Simulation summary

r2SCAN+rVV10 gives a T-phase (P42/nmc) Hf0.5Zr0.5O2 (101) film with 6 layers of metal ions and vacuum on both sides (indexed on a 3.6 × 3.6 × 5.2 Å cell, Hf and Zr in alternate planes, with 2 H2O taken up on each face, doped with 1 Ge for Hf per 45 Å² cell, dopants in the second cation layer at the face with the higher vacuum level before doping) (remark: not checked against measurements) a solution energy E_sol of Ge from rutile-type GeO2, with release of monoclinic HfO2 of -0.022 eV per Ge. LAK on r2SCAN geometries gives an In atom (bonded to 5 O; 3.53 Å from the defect) at an O vacancy holding two H (charge +2; as one H on metal and a hydroxyl; the missing O was bonded to 3 Ga; nearest metals Ga at 1.9 Å, Ga at 2.0 Å, Ga at 2.4 Å, In at 3.3 Å and Ga at 3.3 Å) in amorphous In-Ga mixed oxide with a molar In-to-Ga ratio of 1:1 (remark: such values missed their lab check, which had only other elements; a learned potential made the glass; the sign means little, as η is near 1) a ¹¹⁵In nuclear quadrupole coupling constant (C_Q) of -232 MHz. G0W0@ωB97X-D3(BJ)//ωB97X-D3(BJ) gives gaseous MoOBr2 (name: dibromooxomolybdenum) (remark: not checked against measurements) an electron binding energy of occupied level 13, numbered downward from the highest with degenerate levels taken together of 24.1 eV and an electron binding energy of occupied level 14, numbered downward from the highest with degenerate levels taken together of 29.1 eV. r²SCAN gives an In atom (bonded to 5 O; to 6 O without the defect; 1.98 Å from the defect) at an O vacancy with one H 4.3 Å away (charge -1; as H on metal; the missing O was bonded to 2 In and 1 Ga; the metals nearest to the vacant site are In at 1.8 Å, In at 2.0 Å, In at 2.2 Å, In at 2.3 Å and In at 3.8 Å) in amorphous In-Ga oxide (In:Ga = 2:1) (remark: not checked against measurements; a learned potential made the glass; it may ionize in a larger cell; metals trap two of the electrons, and in HSE06 such forms are almost never as stable as charge +1; without the cell's charged background, about 0.2 eV higher per unit of positive charge; with the core hole its sign may differ) an initial-state chemical shift of the In 1s binding energy from its mean in the defect-free film of 0.25 eV and an initial-state chemical shift of the In 1s XPS binding energy from the same atom's defect-free value of 0.35 eV. r2SCAN+rVV10 gives the 5-cation-layer CeO2(111) slab (fluorite, Fm-3m) in vacuum (3 O replaced by NH on each surface per 51 Å² cell) (remark: not checked against measurements) a ⟨d_M–NH⟩ for surface μ_3-NH of 2.44 angstrom, a mean Bader charge q_B of surface NH species shared by 3 metal centres of -1.06 e, a mean surface M–(μ_3-O) bond distance of 2.32 angstrom, an average Bader charge of 3-fold coordinated surface O of -1.21 e, a mean surface M–(μ_4-O) bond distance of 2.35 angstrom and an average Bader charge of 4-fold coordinated surface O of -1.19 e. r²SCAN predicts that one impact of a neutral 25 eV Ar atom on amorphous SiO2 with Si-CH3 at a density of 4.1 nm⁻² (incident along the surface normal, impact point 0.1 Å from the centre of the widest gap among the topmost atoms, path 1.83 Å from O at 1.7 Å below the top and 1.53 Å from O at 2.5 Å below the top, substrate at 0 K, snapshot at maximum force on the projectile) (remark: not checked against measurements; one trajectory, not a mean; a learned potential made the glass) has an E_pot − E_pot(slab at rest, projectile at ∞) of 11.81 eV. r²SCAN gives a Cl_O-C_Al pair in α-Al2O3 (space group R-3c) (charge +1, C1 symmetry, local vibrational mode: the 2nd highest of 3) (remark: its lab check passed, but had no case like this) a harmonic vibrational frequency shift on substituting ¹³C for the defect's ¹²C of -24.7 cm-1. r2SCAN ΔSCF on r2SCAN+rVV10 geometries predicts that an F atom (in F5W; bonded to W, and to In of the surface; one of 2 alike) of the adsorbed product of the step O-H* + WF6 → O-WF5* + HF on bixbyite (Ia-3) In2O3 with a hydroxylated (111) face carrying bridging OH at an areal density of 3.4 nm⁻² (coverage = 0.56/nm2) (remark: not checked against measurements; the product may have lower forms) has a F 1s binding energy shift relative to F bonded to W in gas-phase WF6 of -2.98 eV, an initial-state contribution to the fluorine 1s chemical shift from fluorine bonded to tungsten in WF6 vapour of -1.70 eV and a final-state effect on the F 1s core-electron binding energy shift from F bonded to W in gaseous WF6 of -1.28 eV. ωB97M-V/SMD//B3LYP-D4 predicts that the second transition state in the aqueous cleavage of the Si-N bond of Si(OSiH3)2(NH2)-NHSiH3 (a cluster model of silicon oxynitride) by HF2⁻ with NH4⁺ (3 further explicit waters, etchant at 1 mol/L, its parts already together, associative path; at this point: Si-F forms) has a Si–N(leaving group) Wiberg bond index of 0.71, an IAO charge on the central Si atom of 1.83 e, a leaving N atom charge (IAO) of -1.20 e and a Wiberg bond index of the forming Si–F bond of 0.13. ωB97X-D3(BJ) predicts that the gas-phase formation of Pt(CH3CH2O)Cl(CO)2 and HCl from PtCl2(CO)2 and CH3CH2OH by protonolysis has a Pt–Cl bond distance (reacting bond, first reactant) of 2.28 angstrom, a Mayer bond order in reactant 1 of the Pt–Cl bond involved in the reaction of 0.81, a Pt Hirshfeld charge (first reactant) of 0.33 e, a second reactant's reacting H–O bond length of 0.96 angstrom and a Mayer bond index for the H-O bond that reacts in the second reactant of 0.98. HSE06 on r2SCAN geometries gives an H atom (neighbours Zn at 1.62 Å (which has 3 O), In at 2.07 Å (6 O); nearest O at 2.42 and 2.54 Å) at an O vacancy holding two H (charge 0; as two H on metals; the missing O was bonded to 1 In and 2 Zn; nearest metals Zn at 2.0 Å, In at 2.0 Å, Zn at 2.3 Å, In at 3.2 Å and Ga at 3.5 Å) in amorphous InGaZnO_x (In/Ga/Zn molar ratio 3/1/2) (remark: such values missed their lab check, which had only other elements; a learned potential made the glass) a ²H quadrupole coupling constant C_Q of 0.055 MHz and an electric field gradient asymmetry parameter of 0.46. HSE predicts that an Y_Ge-Al_Ge pair in α-quartz GeO2 (ground-state configuration in each charge state) (remark: the supercell may bias an open shell's anisotropy; not checked against measurements) has a defect level E(0/-1) − E_v, hydrostatic strain with ΔV/V₀ = -1.5% of 2.789 eV, a defect level E(0/-1) − E_v, hydrostatic strain with ΔV/V₀ = +1.5% of 2.693 eV, a Fermi level above E_V at which the stable charge state changes between 0 and -1, with -2% biaxial strain in the (001) plane of 2.681 eV, a Fermi level above E_V at which the stable charge state changes between 0 and -1, with +2% biaxial strain in the (001) plane of 2.735 eV, a (0/-1) charge transition level above the VBM at -1% strain under uniaxial stress along [100], most favorable defect orientation of 2.771 eV and a (0/-1) charge transition level above the VBM at +1% strain under uniaxial stress along [100], most favorable defect orientation of 2.780 eV. r²SCAN gives a H_i-O_P pair in GaP (charge +2, Cs symmetry, local vibrational mode: the highest of 4, mainly a stretch of O-H) a harmonic frequency shift on replacing the defect's hydrogen with deuterium of -974.2 cm-1, a harmonic isotopic frequency ratio ω_H/ω_D (D substituted for the H atom of the defect) of 1.374 and a harmonic ¹⁶O → ¹⁸O isotope shift for the defect O atom of -11.7 cm-1. rev-vdW-DF2 gives an ordered monolayer of the thiol C18H38S (R-SH → RS* + ½ H2, R = octadecyl) on bare (100) surface of ZrN (molecular coverage 3.82 nm⁻², 2 per periodic cell) (remark: this kind of calculation missed its lab check; such changes were mostly too negative) a Φ_coated − Φ_uncoated of 0.93 eV. binary-encounter-Bethe (BEB) theory on G0W0 levels//ωB97X-D3(BJ) gives gaseous In(vinyl) (name: vinylindium) (remark: not checked against measurements) a 50 eV total electron ionisation (EI) cross-section of 10.0 Å², a 70 eV total electron ionisation (EI) cross-section of 10.3 Å², a 100 eV total electron ionisation (EI) cross-section of 9.94 Å², a 200 eV total electron ionisation (EI) cross-section of 7.91 Å², a 500 eV total electron ionisation (EI) cross-section of 4.74 Å² and a 1000 eV total electron ionisation (EI) cross-section of 2.91 Å². r²SCAN predicts that Ca interstitial at the 90° Shockley partial dislocation in Si (space group Fd-3m) (Burgers vector 1/6⟨112⟩, line along ⟨110⟩, glide plane (111), core structure: glide set, with the double-period reconstruction, one defect per 15.4 Å of line) has a d_NN(Ca) at the dislocation core, q = +2 of 2.76 angstrom, a Löwdin charge on Ca at the dislocation core in charge state +2 of 1.76 e, a distance of the lowest-energy site from the dislocation core centre, charge state +2 of 1.9 angstrom and a percentage excess in Voronoi volume, in the pristine core, at its preferred site in charge state +2 of 3.4 %. r²SCAN predicts that an In atom (with a share of the trapped electrons; neighbours O at 2.08, 2.14, 2.31 and 2.39 Å; nearest metal Zn at 2.51 Å; 3.5 Å from the defect) at interstitial H (charge -1; as a hydroxyl; nearest metals Zn at 2.5 Å, In at 2.6 Å, In at 2.8 Å, Zn at 2.8 Å and In at 3.5 Å) in amorphous In-Zn oxide (In:Zn = 1:1) (remark: a learned potential made the glass; it may ionize in a larger cell; metals trap two of the electrons, and in HSE06 such forms are almost never as stable as charge +1; includes a lasting rearrangement of the glass) has a change in s-orbital occupation in the atomic sphere relative to the same atom in the defect-free structure of 0.16. rev-vdW-DF2 gives the band of the symmetric N-C stretch of CH3 bonded to N (one mode per cell) at the reacting site after the step SiMe3(NMe2) → SiMe3* + NMe2* on Mo(110) with a (2×1) half-layer of O in threefold hollows (1.1 nm² supercell) (remark: the product may have lower forms) an average length of the bonds undergoing the stretching vibration of 1.471 angstrom. dielectric-dependent range-separated hybrid r2SCAN gives single In adatom on a freestanding 1T-PtS2 monolayer (remark: depends on the cell's size; the defect holds the carrier little better than the perfect sheet does; a charge is only barely stable; such values missed their lab check) an acceptor level (0/-) above E_v of 2.99 eV, an acceptor level (0/-) below E_c of 0.17 eV and a (0/-1) charge transition level relative to the vacuum level of -4.28 eV. HSE gives the point defect V_Ga in GaSb (total magnetization (μB): 2 for q = -1, 1 for q = -2) (remark: the spin is unsure; such values missed their lab check) a free-to-bound emission linewidth at 0 K (electron capture in charge state -1) of 0.07 eV and a luminescence band width at 0 K for capture of a hole by the defect with charge -2 of 0.05 eV. RPBE gives HBr/RuO2(110), clean surface (coverage 0.85 per nm², reacted: split into Br (on Ru) and H (on O), 1 Br-H bond opened) (remark: the slab's magnetism is unchecked) a shortest Br_ads–Ru_surf bond distance of 2.52 angstrom. LAK on r2SCAN geometries gives a Zn atom (bonded to 4 O; 2.90 Å from the defect) at an O vacancy (charge 0; the missing O was bonded to 2 In and 2 Zn; nearest metals In at 1.5 Å, In at 2.0 Å, Zn at 2.5 Å, Zn at 2.9 Å and Zn at 3.0 Å) in amorphous In-Zn mixed oxide with a molar In-to-Zn ratio of 1:3 (remark: such values missed their lab check; a learned potential made the glass; includes a lasting rearrangement of the glass) a ⁶⁷Zn quadrupole coupling constant (C_Q) of -16.7 MHz. RPBE//rev-vdW-DF2 gives the reaction Co(CO)3(NO)* → Co(CO)3* + NO* on Si-terminated CoSi2(111) precovered with 5.4 I per nm² (1.12 nm² cell) (remark: only an estimate, as no saddle converged; the reactant is unbound in this method, so this means little) a forward barrier E_a,fwd, referenced to the adsorbed reactant of 2.38 eV. HSE06 ΔSCF on r2SCAN geometries predicts that a Ga atom (with a share of the trapped electrons; neighbours O at 1.87, 1.88 and 1.92 Å; nearest metal Ga at 2.39 Å; 1.69 Å from the defect) at an O vacancy (charge 0; the missing O was bonded to 2 Ga and 1 Zn; nearest metals Ga at 1.7 Å, Ga at 1.7 Å, Zn at 2.8 Å, Ga at 3.2 Å and Ga at 3.3 Å) in amorphous In-Ga-Zn oxide (In:Ga:Zn = 1:3:2) (remark: not checked against measurements; a learned potential made the glass) has a ΔBE(Ga 2p) relative to the Ga mean in the defect-free film of -0.21 eV.